amorphous In-Zn oxide (In:Zn = 1:2), O atom (of a hydroxyl; neighbours Zn at 2.00 Å (which has 5 O), In at 2.15 Å (5 O); H at 0.987 Å; 0.99 Å from the defect) at an O vacancy holding two H (charge +2; as one H on metal and a hydroxyl; the missing O was bonded to 2 In and 1 Zn; nearest metals Zn at 1.9 Å, In at 2.0 Å, In at 2.0 Å, In at 3.2 Å and Zn at 3.9 Å) by r²SCAN ΔSCF (remark: a learned potential made the glass; without the cell's charged background, about 0.2 eV higher per unit of positive charge) → O 1s XPS binding energy shift vs. the mean over O atoms in the defect-free film 0.85 eV
clean W(110), O atom (in CO; bonded to C, and to W of the surface; one of 2 alike) of the adsorbed product of the step Co(C5H5)(CO)* → Co(C5H5)* + CO* (earlier: CoCp(CO)2 dissociates at its bond to CO), θ = 0.88 nm⁻² by r²SCAN ΔSCF on r²SCAN+rVV10 geometries (remark: not checked against measurements; the product may have lower forms) → ΔEB(O 1s) + Φ(adsorbate-free surface), relative to gaseous (C5H5)Co(CO)2, O bonded to C -3.09 eV, initial-state part of the O 1s shift (relative to O bonded to C in gaseous CoCp(CO)2, after adding the adsorbate-free surface's work function) 0.20 eV, final-state (screening) part of the O 1s shift (relative to O bonded to C in gaseous CoCp(CO)2, after adding the adsorbate-free surface's work function) -3.29 eV
Al₂O₃ layer on the (0001) surface of GaN, O atom (bonded to 3 Al at 1.81 to 1.97 Å; 1.6 Å from the defect's centre; 3.4 Å into the amorphous Al2O3 from the interface at the N face (000-1) of GaN) at interstitial H (charge +1; 2.1 Å into the amorphous Al2O3 from the interface at the N face (000-1) of GaN) in a stack by PBEsol ΔSCF on HSE06 geometries (remark: atoms' shifts narrowly missed their lab check; one small model of the interface; the glass has partly ordered; includes a wider rearrangement of the stack) → ΔBE (O 1s, same atom, with defect minus without) 1.07 eV, O 1s core-level shift in the initial-state approximation, with respect to the same atom in the absence of the defect 1.34 eV, final-state contribution to the O 1s core-level shift relative to the same atom without the defect -0.27 eV
amorphous Al₂O₃ on an amorphous InGaZn₄O₇ substrate, O atom (bonded to 2 Al at 1.73 Å and 1 Zn at 1.94 Å; bonded to the added Zn; 3.7 Å into the amorphous Al2O3 from the interface) at Zn on Al's site (charge -1; 5.2 Å into the amorphous Al2O3 from the interface) in a stack by PBEsol ΔSCF on HSE06 geometries (remark: atoms' shifts narrowly missed their lab check; one small model of the interface) → ΔBE (O 1s, same atom, with defect minus without) -1.19 eV, O 1s core-level shift in the initial-state approximation, with respect to the same atom in the absence of the defect -0.93 eV, final-state contribution to the O 1s core-level shift relative to the same atom without the defect -0.26 eV
amorphous Ga-Zn oxide (Ga:Zn = 1:1), O atom (neighbours Ga at 1.84 Å (which has 4 O), Zn at 1.90 Å (4 O), Zn at 1.92 Å (5 O)), defect-free, quenched sample 4 by r²SCAN ΔSCF (remark: not checked against measurements; a learned potential made the glass) → O 1s XPS binding energy shift vs. the mean over O atoms in the defect-free film -0.03 eV
amorphous ternary oxide containing indium and zinc in a mole ratio of 5 to 1, O atom (neighbours In at 2.09 Å (which has 5 O), In at 2.19 Å (5 O), In at 2.25 Å (6 O)), pristine structure from quench run 5 by HSE06 ΔSCF on r²SCAN geometries (remark: not checked against measurements; a learned potential made the glass) → O 1s XPS binding energy shift vs. the mean over O atoms in the defect-free film -0.37 eV
monoclinic HfO₂(001) sandwiched between Ti₃AlC(001) electrodes, O atom (bonded to 3 Hf at 2.06 to 2.36 Å and 1 Ti at 2.26 Å; 3.9 Å from the defect's centre; 3.1 Å into the monoclinic HfO2(001) from the electrode's outer plane) at Cl on C's site (0.8 Å into the electrode from the electrode's outer plane) in a stack by LAK ΔSCF on r²SCAN geometries (remark: atoms' shifts narrowly missed their lab check; one small model of the interface; includes a wider rearrangement of the stack; the stack's own moments are left out) → ΔBE (O 1s, same atom, with defect minus without) 0.23 eV
amorphous ternary oxide containing gallium and zinc in a mole ratio of 1 to 2, O atom (of those within 4 Å) whose 1s level changes most at an O vacancy (charge 0) by LAK ΔSCF on r²SCAN geometries (remark: not checked against measurements; a learned potential made the glass; some sites include a lasting rearrangement of the glass) → mean O 1s binding energy of 28 sites minus that of all O atoms in the defect-free film -0.23 eV, ΔBE(O 1s) relative to the O mean in the defect-free film (min of 28 sites) -0.96 eV, maximum ΔEB(O 1s) over 28 sites, referenced to the mean for O in the defect-free film 1.10 eV, O 1s XPS BE shift variability between sites (1 SD, n = 28) 0.56 eV, mean core-level binding-energy shift ΔEB of O 1s (6 sites bonded to 2 Ga and 1 Zn, zero at the O average of the defect-free film) 0.15 eV, mean core-level binding-energy shift ΔEB of O 1s (5 sites bonded to 1 Ga and 2 Zn, zero at the O average of the defect-free film) -0.44 eV
beta-Ga2O3 in C2/m, Ti on Ga's site next to interstitial O, charge +1, on the Ga site with 6 O at 1.94 to 2.07 Å and the O site with 3 Ga at 1.84 to 1.94 Å, atom: O with 1 O at 1.50 Å, 1 Ti at 2.00 Å and 1 Ga at 2.08 Å, part of the defect by HSE06 ΔSCF on r²SCAN geometries (remark: such values missed their lab check) → O 1s XPS chemical shift vs. the mean of all oxygen sites in the defect-free crystal 2.36 eV
amorphous In-Ga oxide (In:Ga = 1:2), O atom (neighbours Ga at 1.83 Å (which has 4 O), In at 2.12 Å (5 O), In at 2.17 Å (5 O); 2.51 Å from the defect) at an O vacancy holding one H (charge +1; as H on metal; the missing O was bonded to 2 In and 1 Ga; nearest metals Ga at 1.7 Å, In at 2.1 Å, In at 2.3 Å, Ga at 3.4 Å and Ga at 3.5 Å) by LAK ΔSCF on r²SCAN geometries (remark: not checked against measurements; a learned potential made the glass; without the cell's charged background, about 0.2 eV higher per unit of positive charge) → O 1s XPS binding energy shift vs. the mean over O atoms in the defect-free film -0.01 eV
SiO2 on 4H-SiC(11-20), O atom (bonded to 1 H at 0.97 Å and 2 Si at 1.79 to 1.80 Å; bonded to the added H; 0.5 Å into the amorphous SiO2 from the interface) at N on C's site with added H (charge +2; 0.5 Å into the 4H-SiC from the interface) in a stack by PBEsol ΔSCF on HSE06 geometries (remark: atoms' shifts narrowly missed their lab check; one small model of the interface) → O 1s XPS peak shift toward higher binding energy from the average position inside the amorphous SiO₂ before the defect is introduced 3.28 eV, ΔE_init(O 1s) relative to the mean binding energy inside defect-free a-SiO₂ 3.92 eV, final-state term in ΔEB(O 1s), taking the interior mean of the defect-free amorphous SiO₂ as zero -0.64 eV
α-cristobalite SiO₂(101) surface with 4.9 single silanol groups per nm², O atom (in C2H6GaO3; bonded to 2 O) of the adsorbed product of the step O-GaMe2* + O3 → O-GaMe(OOOMe)* (earlier: GaMe3 binds at O-H and loses Me as CH4), θ = 0.61 nm⁻² by r²SCAN ΔSCF on r²SCAN+rVV10 geometries (remark: not checked against measurements; the product may have lower forms; less sure, as electrons probably drifted into a level that the hole pulls down) → O 1s chemical shift relative to O with 2 O neighbors in gas-phase O₃ -7.21 eV, core-hole screening contribution to the O 1s shift relative to O bonded to 2 O in the gas-phase O₃ molecule -2.11 eV
clean Mo(110), O atom (bonded to C, and to 2 Mo of the surface; one of 2 alike) of intact adsorbed Cr(CO)6, θ = 0.89 nm⁻² by PBEsol ΔSCF on r²SCAN+rVV10 geometries (remark: not checked against measurements) → O 1s BE shift (after adding the work function of the surface without adsorbates, reference: O attached to C in Cr(CO)₆ vapor) -3.65 eV
hexagonal germanium dioxide, Hf incorporated on the Ge sublattice next to a missing Ge atom (Hf_{Ge}–V_{Ge}), charge 0, atom: O with 2 O at 1.41 to 1.50 Å and 1 Hf at 2.74 Å, part of the defect by PBEsol ΔSCF on r²SCAN geometries (remark: such values missed their lab check; less sure, as charge may have moved towards the hole) → O 1s BE shift vs. pristine crystal 3.60 eV
amorphous oxide with a metal composition of In:Ga:Zn = 3:2:1, O atom (of a hydroxyl; neighbours Ga at 2.07 Å (which has 4 O), In at 2.20 Å (6 O), In at 2.26 Å (7 O); H at 0.979 Å; 0.98 Å from the defect) at interstitial H (charge -1; as a hydroxyl; nearest metals Ga at 2.6 Å, Ga at 2.6 Å, In at 2.6 Å, Ga at 2.6 Å and In at 2.7 Å) by LAK ΔSCF on r²SCAN geometries (remark: a learned potential made the glass; it may ionize in a larger cell; metals trap two of the electrons, and in HSE06 such forms are almost never as stable as charge +1; without the cell's charged background, about 0.2 eV higher per unit of positive charge) → O 1s XPS binding energy shift vs. the mean over O atoms in the defect-free film 1.21 eV
amorphous ternary oxide containing gallium and zinc in a mole ratio of 5 to 1, O atom (of a hydroxyl; neighbours Ga at 1.91 Å (which has 5 O), Ga at 1.95 Å (3 O); H at 1.007 Å; 1.01 Å from the defect) at interstitial H (charge -1; as a hydroxyl; nearest metals Ga at 2.4 Å, Ga at 2.5 Å, Ga at 2.6 Å, Ga at 2.6 Å and Ga at 2.9 Å) by HSE06 ΔSCF on r²SCAN geometries (remark: a learned potential made the glass; metals trap two of the electrons; includes a lasting rearrangement of the glass; without the cell's charged background, about 0.2 eV higher per unit of positive charge) → O 1s XPS binding energy shift vs. the mean over O atoms in the defect-free film 0.92 eV
MgO (magnesium oxide), Ga incorporated on the Mg sublattice next to a H interstitial (Ga_{Mg}–Hᵢ), charge 0, atom: O with 5 Mg at 1.92 to 2.18 Å, 2.0 Å from the defect by PBEsol ΔSCF on r²SCAN geometries (remark: such values missed their lab check) → O 1s BE shift vs. pristine crystal -0.97 eV
amorphous In-Ga-Zn oxide (In:Ga:Zn = 1:4:1), O atom (of a hydroxyl; neighbours Ga at 1.97 Å (which has 4 O), Ga at 1.97 Å (5 O); H at 0.983 Å; 0.98 Å from the defect) at interstitial H (charge +1; as a hydroxyl; nearest metals Ga at 2.4 Å, Ga at 2.4 Å, Ga at 2.7 Å, In at 3.1 Å and Ga at 3.1 Å) by LAK ΔSCF on r²SCAN geometries (remark: a learned potential made the glass; without the cell's charged background, about 0.2 eV higher per unit of positive charge) → O 1s XPS binding energy shift vs. the mean over O atoms in the defect-free film 1.65 eV
amorphous SiO2 on amorphous InGaZnO4 (model 2), O atom (bonded to 1 Zn at 1.93 Å and 2 In at 2.06 Å; 2.7 Å from the defect's centre; 2.8 Å into the amorphous InGaZnO4 from the interface) at a Ga vacancy with added H (charge -2; 1.1 Å into the amorphous InGaZnO4 from the interface) in a stack by PBEsol ΔSCF on HSE06 geometries (remark: atoms' shifts narrowly missed their lab check; one small model of the interface; includes a wider rearrangement of the stack; atoms move off their sites) → O 1s XPS peak shift toward higher binding energy from the average position inside the amorphous InGaZnO₄ before the defect is introduced -0.93 eV, ΔE_init(O 1s) relative to the mean binding energy inside defect-free a-InGaZnO₄ -0.90 eV, final-state term in ΔEB(O 1s), taking the interior mean of the defect-free amorphous InGaZnO₄ as zero -0.03 eV
clean Ru(0001), O atom (bonded to C and Ru, and to Ru of the surface; O-C 1.29 Å, O-Ru 2.12 Å, O-surface Ru 2.30 Å; one of 2 alike) of intact adsorbed Ru(acac)3, θ = 0.63 nm⁻² by PBEsol ΔSCF on r²SCAN+rVV10 geometries (remark: not checked against measurements; partly dissociated, with a bond stretched by over 18%) → O 1s BE shift from O with 2 bonded H neighbors in H₂O vapor (WF of the adsorbate-free surface added) -2.63 eV
SiO₂/relaxed Si₀.₂₅Ge₀.₇₅(001), O atom (bonded to 2 Si at 1.61 Å with an angle of 135°; 3.5 Å from the defect's centre; 2.2 Å into the amorphous SiO2 from the interface) at a Ge dangling bond (backed by two Ge and one Si) with added F (charge 0; 0.2 Å into the amorphous SiO2 from the interface) in a stack by r²SCAN ΔSCF on HSE06 geometries (remark: atoms' shifts narrowly missed their lab check; one small model of the interface; the alloy is an ordered stand-in) → O 1s XPS peak shift toward higher binding energy from the average position inside the amorphous SiO₂ before the defect is introduced -0.58 eV
hexagonal lanthanum oxide in P-3m1, Ge incorporated on the La sublattice next to the O self-interstitial (Ge_{La}–Oᵢ), charge -1, on the O site with 4 La at 2.37 to 2.45 Å, atom: O with 1 Ge at 1.80 Å and 3 La at 2.55 to 2.67 Å, 1.8 Å from the defect by r²SCAN ΔSCF (remark: such values missed their lab check) → O 1s core-level shift relative to the same site in the perfect crystal 0.90 eV, O 1s XPS chemical shift vs. the mean of all oxygen sites in the defect-free crystal 1.04 eV, initial-state component of the oxygen 1s XPS chemical shift, referenced to the same crystallographic site in the defect-free host 0.67 eV, final-state contribution to the O 1s core-level shift relative to the same site in the perfect crystal 0.23 eV
Si(001)–HfO₂ interface, O atom (bonded to 3 Hf at 2.06 to 2.14 Å; 1.9 Å from the defect's centre; 6.9 Å into the amorphous HfO2 from the interface) at an O vacancy (charge +2; 6.6 Å into the amorphous HfO2 from the interface) in a stack by r²SCAN ΔSCF on HSE06 geometries (remark: atoms' shifts narrowly missed their lab check; one small model of the interface; not converged with the cell's size) → O 1s XPS peak shift toward higher binding energy from the average position inside the amorphous HfO₂ before the defect is introduced 0.54 eV
SiO2 on the polar faces of GaN, O atom (bonded to 2 Si at 1.60 to 1.64 Å with an angle of 156°; 2.4 Å from the defect's centre; 1.5 Å into the amorphous SiO2 from the interface at the N face (000-1) of GaN) at interstitial H (charge +1; 0.1 Å into the amorphous SiO2 from the interface at the N face (000-1) of GaN) in a stack by PBEsol ΔSCF on HSE06 geometries (remark: atoms' shifts narrowly missed their lab check; one small model of the interface) → ΔBE (O 1s, same atom, with defect minus without) 1.23 eV, O 1s core-level shift in the initial-state approximation, with respect to the same atom in the absence of the defect 1.13 eV, final-state contribution to the O 1s core-level shift relative to the same atom without the defect 0.10 eV